Computed values

With DFT (r2SCAN), we obtain for the (3 2 1) surface plane of Er4Pd3Cu (space group No. 229) a surface energy of 1.24 J m⁻².

With r2SCAN+U, we obtain for Mg2As2O7 (space group C2) a computed E_gap of 4.30 eV.